{"compound": "SnCd4Se4Te", "space_group": "R3m", "method": "r2SCAN+rVV10", "remark": "doubtful: two programs disagree under rVV10", "V/N [A^3/atom]": 24.3}
{"compound": "Na3LiO2", "space_group": "P-4m2", "method": "SevenNet-l3i5+D3(BJ) (machine-learned potential)", "stiffness matrix element C11 [GPa]": 79.81, "stiffness matrix element C12 [GPa]": 55.64, "stiffness matrix element C13 [GPa]": 22.25, "stiffness matrix element C33 [GPa]": 112.7, "stiffness matrix element C44 [GPa]": -172.7}
{"compound": "TiAl3Co4", "space_group": "Im-3m", "method": "DFT-HSE06", "calculated band gap E_g [eV]": 0.00}
{"compound": "CdIn2HfO6", "space_group": "R3", "method": "DD-r2SCANH", "calculated minimum direct band gap [eV]": 4.611}
{"compound": "ScHfZnGa", "space_group": "P4mm", "method": "PET-OMat-S (machine-learned potential)", "stiffness matrix element C44 [GPa]": 72.29, "ν (Hill average)": 0.366, "speed of sound (longitudinal, polycrystalline) [km/s]": 3.978, "S-wave velocity of the polycrystalline material [km/s]": 1.830, "elastic Debye temperature θ_D [K]": 232.2}
{"compound": "TiHfGe", "space_group": "P4/nmm", "method": "PBEsol+DMFT", "calculated band gap E_g [eV]": 0.00}
{"compound": "Ba2PtCuSb2", "space_group": "P-6m2", "method": "DFT (LDA)", "density of states N(E) averaged over approximately E_F ± 0.2 eV [states/eV per atom]": 0.456}
{"compound": "Ba2AuAs", "space_group": "R-3m", "method": "MS2", "remark": "doubtful: it includes the strain energy of another functional's geometry", "structural energy difference relative to the Fm-3m form [meV per atom]": 69.49}